rhombohedral BiFeO₃, neutral Bi-site vacancy, 30-atom cell by r²SCAN+rVV10 -> total spin moment m_s of the cell 1 μB, largest local spin magnetic moment μ_spin 3.718 μB
GaIn₂P₃ [P3m1], Si-on-P substitution (site 5 of 6), 4.17% Si by vdW-DF2 (remark: doubtful) -> total spin moment m_s of the cell 0.328 μB, largest local spin magnetic moment μ_spin 0.066 μB
alpha-N₄Si₃, S-on-N substitution (site 4 of 4), 1 in 16 by r²SCAN+rVV10 -> total spin moment m_s of the cell 0.973 μB, largest local spin magnetic moment μ_spin 0.074 μB
CuN₂TlZr [P-4m2], neutral Cu-site vacancy, 40-atom cell by HSEsol (remark: doubtful) -> total spin moment m_s of the cell 0.250 μB, largest local spin magnetic moment μ_spin 0.033 μB
AlGa₂In₃P₆ [P3m1], Hg-on-Ga substitution (site 1 of 2), 1 in 6 by PBE (remark: doubtful) -> total spin moment m_s of the cell 0.333 μB, largest local spin magnetic moment μ_spin 0.035 μB
ilmenite MgO₃Ti, Nb-on-Ti substitution, 25% Nb by r2SCAN -> total spin moment m_s of the cell 0.999 μB, largest local spin magnetic moment μ_spin 0.410 μB
Al₃GaO₈Zn₂ [R-3m], N-on-O substitution (next to 2 Al, 1 Ga and 1 Zn), 1 in 16 by PBEsol -> total spin moment m_s of the cell 0.998 μB, largest local spin magnetic moment μ_spin 0.398 μB
ordered Ge₁.₅Si₁.₅N₄ [P-6], Ga-on-Ge substitution, 1 in 6 by RPBE (remark: doubtful: the moment doesn't fit the electron count, so bands are partly filled on this k-mesh) -> total spin moment m_s of the cell 0.752 μB, largest local spin magnetic moment μ_spin 0.114 μB
α-Ge₃N₄, C-on-N substitution (site 4 of 4), 1 in 16 by PBE -> total spin moment m_s of the cell 0.999 μB, largest local spin magnetic moment μ_spin 0.395 μB
Zr3SiO8 [Cmmm], Bi substituting for Zr (site 2 of 2), 1 in 6 by AM05 (remark: doubtful) -> total spin moment m_s of the cell 0.333 μB, largest local spin magnetic moment μ_spin 0.052 μB
PbSiO3 [Pm-3m], F substituting for O, 1 in 24 by optB88-vdW (remark: doubtful) -> total spin moment m_s of the cell 0.402 μB, largest local spin magnetic moment μ_spin 0.029 μB
ordered In₀.₃₇₅Al₀.₆₂₅P [Cm], Hg-on-Al substitution (site 4 of 5), 1 in 10 by r2SCAN (remark: doubtful) -> total spin moment m_s of the cell 0.333 μB, largest local spin magnetic moment μ_spin 0.090 μB